Computed values

HSE06 hybrid DFT run on S hopping along O-Si⁴⁺-S(for O) in amorphous SiO2, model A (around 144: Si-O-Si 174° and 131°) finished: formation energy referenced to the atom in crystalline Si = 2.41 eV, energy difference for the hop (final minus initial) = -2.36 eV, activation energy for migration = 0.11 eV
HSE06 with spin–orbit coupling run on substitutional Sb on Si site 1 (1 Ti and 3 Si neighbors) in the film of the amorphous Ti0.50Si0.50/Si contact (sample 4) finished: segregation energy relative to the bulk = -0.82 eV, change in electron Schottky barrier height = 0.045 eV
the mean of r2SCAN and BEEF-vdW run on O adsorbed on monolayer Ni on Cu(111) finished: ΔE_ads(O, θ = 1/4 ML) = -2.63 eV, adsorption energy of oxygen on increasing the coverage from 1/4 to 1/2 ML = -1.73 eV, adsorption energy of oxygen on increasing the coverage from 1/2 to 1 ML = -0.22 eV, work function shift at 1/4 ML coverage = 0.75 eV, perpendicular stretch frequency ν⊥ of O adatoms at 1/4 ML = 473 cm^-1, energy to exchange the top two layers with adsorbed oxygen = 0.34 eV atom⁻¹
r2SCAN (VASP, unrelaxed, k points: 4, spin orbit: False) run on phosphorus dopant replacing silicon at site 1 of atomic plane 5 (coordinated by 4 Si) at the interface between silicon and amorphous Hf0.50Si0.50, sample 2 finished: segregation energy relative to the bulk = -0.25 eV, change in electron Schottky barrier height = -0.594 eV
the mean of r2SCAN and BEEF-vdW run on O adsorbed on monolayer Ir on Pd/Os(0001) finished: ΔE_ads(O, θ = 1/4 ML) = -2.10 eV, energy to exchange the top two layers with adsorbed oxygen = -0.17 eV atom⁻¹
HSE06 hybrid DFT run on H hopping along O-Si⁴⁺-O at a thick Si(001)/SiO2 interface, model D (around 16: Si-O-Si 131° and 139°) with charge +1 finished: energy of formation relative to the atom in the silicon crystal and an identically charged host = -1.63 eV, energy difference for the hop (final minus initial) = 0.440 eV, activation energy for migration = 1.09 eV
r2SCAN (our DFT code, on VASP's structure) run on arsenic dopant replacing silicon at site 4 of atomic plane 4 (coordinated by 4 Si) at the interface between silicon and amorphous Ti0.50Si0.50, sample 15 finished: segregation energy relative to the bulk = -0.47 eV, change in electron Schottky barrier height = -0.678 eV
a tunnelling model on r2SCAN (VASP, relaxed) run on a-Ti0.50Ge0.50/Ge contact sample 2 with interstitial B in the film (site 1, neighbors: 3 Ti, 5 Ge) finished: log10(ρc [Ω·cm²]) = -9.15
r2SCAN (CP2K, on a learned potential's structure, mesh ang: 28, transmission mesh ang: 130) run on Mo Σ9(221) GB (model 2) with an interstitial S atom at position 1 finished: specific resistance = 1.053 fΩ m²
ωB97M-V (PySCF) run on elimination of CH2CHF from F3Si-CH2CHF2 finished: barrier = 1.260 eV, energy change of the reaction = -0.406 eV
a tunnelling model on HSE06 with spin–orbit coupling run on S substituting for Si in atomic plane 1 of the interface between amorphous Ti0.50(Si,Ge)0.50 and Si0.5Ge0.5 (site 1, coordinated by 2 Ge and 2 Si, sample 11) finished: log10(ρc [Ω·cm²]) = -8.63
r2SCAN (our DFT code, on a learned potential's structure) run on Ru (10-12) GB with O segregated to interstice 1, C to the expanded substitutional site and S to the compressed substitutional site finished: specific resistance = 1.083 fΩ m²
ωB97M-V (Psi4) run on the insertion of SiH(NH2) into H3Si-Br finished: prereactive complex binding energy = 10.49 kJ mol⁻¹
HSE06 (VASP, on relaxed structures) run on silicon diffusion via Si⁰-Si²⁺-O at the model A SiO2/Si(001) interface (entry 20, Si-Si bond length 2.36 Å, Si-O-Si bond angle 139°) finished: formation energy referenced to the atom in crystalline Si = 4.14 eV
HSE06 with spin–orbit coupling run on substitutional C on Si site 11 (7 Ti and 2 Si neighbors) in the film of the amorphous Ti0.50Si0.50/Si contact (sample 7) finished: segregation energy relative to the bulk = -0.37 eV, change in electron Schottky barrier height = 0.04 eV
HSE06 (our DFT code, unrelaxed) run on P for Si in plane 3 (site 1, with 4 Si as neighbours) at a contact of amorphous Ti0.33Si0.67 on Si, sample 2 finished: segregation energy relative to the bulk = -0.61 eV, change in electron Schottky barrier height = -0.660 eV
HSE06 with spin–orbit coupling run on C for Ge in the film (site 1, with 3 Ge and 1 Si as neighbours) at a contact of amorphous Ti0.50(Si,Ge)0.50 on Si0.5Ge0.5, sample 17 finished: segregation energy relative to the bulk = 0.28 eV, change in electron Schottky barrier height = -0.140 eV
LDA (VASP, on a learned potential's structure, mesh ang: 30) run on Mo Σ3(111) grain boundary with C at interstitial site 1 (2-fold supercell) finished: average segregation energy per defect = -2.45 eV
r2SCAN (VASP) run on oxygen on a monolayer of Rh on Ru(0001), after 30 L of O2 at 200 K finished: differential adsorption energy of atomic oxygen at the coverage reached = -1.16 eV, integral adsorption energy per O atom = -1.86 eV
r2SCAN (VASP, free layers: 2, k points: 12, layers: 6) run on O/Au(111) at -2% strain finished: ΔE_ads(O, θ = 1/4 ML) = 0.03 eV, work function shift at 1/4 ML coverage = 0.67 eV
r2SCAN meta-GGA run on Sb for Si in plane 5 (site 1, with 4 Si as neighbours) at a contact of amorphous Pt0.50Si0.50 on Si, sample 1 finished: ΔV on dopant incorporation = 7.55 Å^3, energy change remaining after removal of the dopant = 0.00074 eV, residual volume change after dopant removal (absolute value) = 0.22 Å^3
r2SCAN (our DFT code, unrelaxed, k points: 4) run on Al for Ge in plane 1 (site 2, with 3 Ti, 2 Ge and 1 Si as neighbours) at a contact of amorphous Ti0.50(Si,Ge)0.50 on Si0.5Ge0.5, sample 10 finished: segregation energy relative to the bulk = -0.14 eV, change in electron Schottky barrier height = 0.111 eV
HSE06 (VASP, on relaxed structures, arrangements: 3, spin orbit: False, test path: True) run on Se migration along Si⁴⁺-N-Si⁴⁺ (N substituting for O) in amorphous SiO2 (model B, across site 1, Si-O-Si angle 114°) under -2.1% strain finished: activation energy for migration = 0.62 eV
HSE06 (VASP, unrelaxed, k points: 2) run on Si-site B at the junction of amorphous Ti0.50Si0.50 with Si (sample no. 26, layer 2, site no. 2, local environment: 1 Ti, 4 Si) finished: segregation energy relative to the bulk = -1.23 eV, change in electron Schottky barrier height = 0.210 eV
CCSD(T) at the basis limit run on the insertion of GaCl into H3Si-OH finished: activation barrier for insertion = 129.20 kJ mol⁻¹, ΔE_rxn = 14.46 kJ mol⁻¹
HSE06 hybrid DFT run on He hopping along Si⁰-Si¹⁺-O at a Si(110)/SiO2 interface, model B (entry 28: Si-Si 2.34 Å, Si-O-Si 133°) finished: formation energy referenced to the atom in crystalline Si = -1.23 eV, energy difference for the hop (final minus initial) = 0.430 eV, activation energy for migration = 0.48 eV
HSE06 hybrid DFT run on single B hop via Si⁰-Si²⁺-O (Si(001)/SiO2 interface, model B, entry #20, r(Si-Si) = 2.36 Å, θ(Si-O-Si) = 142°) finished: formation energy referenced to the atom in crystalline Si = 2.80 eV
BEEF-vdW (VASP, free layers: 2, k points: 12, layers: 4) run on atomic oxygen on the Pt monolayer supported on Cu/Pd(111) at a strain of +0.4% finished: ΔE_ads(O, θ = 1/4 ML) = -0.81 eV
r2SCAN (CP2K, on a learned potential's structure, mesh ang: 28, transmission mesh ang: 130) run on a Σ11(113) grain boundary in Rh with Si for its tight atom finished: specific resistance = 0.709 fΩ m²
r2SCAN (VASP, relaxed, force limit: 0.015, mesh: 3) run on Si hopping along Si⁰-Ge(for Si³⁺)-O at a Si(110)/SiO2 interface, model D (entry 28: Si-Si 2.34 Å, Si-O-Si 139°) finished: activation energy for migration = 0.86 eV
LDA (VASP, on a learned potential's structure, mesh ang: 32) run on Ru(11-24) GB with O_i at site 2 finished: average segregation energy per defect = -1.51 eV
kinetic Monte Carlo on r2SCAN (VASP, hop ceiling: 0.3) run on monolayer Rh/Ir(111) surface with oxygen adsorbed from 255 L of O2 at 200 K finished: O_ads coverage = 0.49 ML